DFT results

HfO$_2$ in the centrosymmetric, antipolar orthorhombic Pbca structure, coherent with the (001) plane of the polar phase at +3% biaxial strain, in its own most stable orientation; LDA (remark: not checked against measurements); total energy relative to the ferroelectric orthorhombic (Pca2_1) film: -33.8 meV per formula unit